{"compound": "trigonal La3Pt4In2Ge2", "space_group": "No. 164", "method": "DFT (r2SCAN)", "spectral position of the reflectivity minimum [nm]": 400, "reflectance at the dip minimum [%]": 38}